When amorphous Ga2O3 with one O atom replaced by N (at an O site originally bonded to Ga at 1.90 Å, Ga at 1.90 Å, Ga at 1.98 Å) is calculated with DD-PBE0 (remark: a learned potential made the glass; not checked against measurements, and a related check on crystals missed; one site in one model), the (+/-) defect level below the bottom of the conduction band is 2.47 eV and the (+/-) defect level above the top of the valence band is 2.51 eV.
When O_i in a-In-Ga-Zn-O (In:Ga:Zn = 1:4:1) (at a site where it rests at charge 0 as a peroxide ion, with O bonded to Ga at 1.92 Å, Ga at 1.95 Å, and O bonded to Zn at 2.07 Å, In at 2.25 Å) is calculated with HISS (remark: a learned potential made the glass; not checked against measurements, and a related check on crystals missed; a single hole may be bound too weakly; one site in one model), the (0/-) defect level below the bottom of the conduction band is 1.70 eV, the (-/2-) defect level below the bottom of the conduction band is 1.94 eV, the (0/-) defect level above the top of the valence band is 2.48 eV and the (-/2-) defect level above the top of the valence band is 2.25 eV.
We ran DD-PBE0 on H_i in a-In-Ga-Zn-O (In:Ga:Zn = 2:1:3) (mean over sites) (remark: a learned potential made the glass; not checked against measurements) and found that its depth of the (+1/-1) level below the conduction band edge with only the hydride included in charge state -1 is -0.67 eV.
We ran DD-PBE0 on N on O's site in amorphous In-Zn oxide (In:Zn = 1:5) (at an O site originally bonded to Zn at 1.94 Å, In at 2.09 Å, In at 2.25 Å) (remark: a learned potential made the glass; not checked against measurements, and a related check on crystals missed; a single hole may be bound too weakly; one site in one model; may include the glass's own relaxation) and found that its (+/0) defect level below the bottom of the conduction band is 0.18 eV, its (0/-) defect level below the bottom of the conduction band is 1.04 eV, its (+/0) defect level above the top of the valence band is 2.66 eV and its (0/-) defect level above the top of the valence band is 1.79 eV.